With SCAN, we obtain for Cs2KAuF6 (Fm-3m) (using the Cs2KCuF6 cell parameters) (remark: doubtful: a missing or small moment may come from starting with too little spin, or none) a DOS near EF (about ±0.2 eV) of 1.006 states/eV per atom. With HSE12, we obtain for delta′-NbN (P63/mmc) (-0.8% uniaxial strain along [0001]) a DOS near EF (about ±0.2 eV) of 0.113 states/eV per atom, a strain energy of 1.463 meV/atom and an axial stress under uniaxial loading (tensile positive) of -5.500 GPa. Calculations on V4Nb (R-3m) with r²SCAN yield a DOS near EF (about ±0.2 eV) of 1.624 states/eV per atom, a ħω_p (directional average) of 6.077 eV, an ab-plane unscreened plasma frequency of 6.065 eV, an orientation-averaged ρλ product of 5.152 10⁻¹⁶ Ω m², a basal-plane ρλ of 5.067 10⁻¹⁶ Ω m² and a (ρλ)_c of 5.332 10⁻¹⁶ Ω m². Calculations on NbCd3 (Pm-3m) with HISS yield a DOS near EF (about ±0.2 eV) of 0.363 states/eV per atom and an average vF of 5.601 10⁵ m/s. Calculations on ZrVSb (I4/mmm) with HSE12s yield a DOS near EF (about ±0.2 eV) of 0.419 states/eV per atom. With r²SCAN+rVV10, we obtain for Ba2BiO6 (Fm-3m) (remark: doubtful: a missing or small moment may come from starting with too little spin, or none) a DOS near EF (about ±0.2 eV) of 1.314 states/eV per atom. Calculations on YCuSn (P63mc) with HSE yield a DOS near EF (about ±0.2 eV) of 0.111 states/eV per atom. With DFT-LDA, we obtain for MnRh2Al3 (P4/mmm) a DOS near EF (about ±0.2 eV) of 0.383 states/eV per atom, a spin polarization near the Fermi level of -9.42 % and a maximum local spin moment of 2.064 μB. With GGA-PBEsol, we obtain for Bi2O2Te (I4/mmm) ((110) in-plane biaxial strain of +1.6%, no out-of-plane cell relaxation) a DOS near EF (about ±0.2 eV) of 0.068 states/eV per atom, a strain energy of 5.593 meV/atom and a mean biaxial stress (tension positive) of 2.688 GPa. Calculations on Y2Fe2CSi2 (C2/m) (at 4.5 GPa) with GGA-PBEsol yield a DOS near EF (about ±0.2 eV) of 0.458 states/eV per atom. With r²SCAN, we obtain for Ba2Pt2Zn (R-3m) (using the Ba2Rh2Zn cell parameters) a DOS near EF (about ±0.2 eV) of 0.479 states/eV per atom. With mBEEF, we obtain for MgYPd4 (F-43m) a DOS near EF (about ±0.2 eV) of 0.394 states/eV per atom.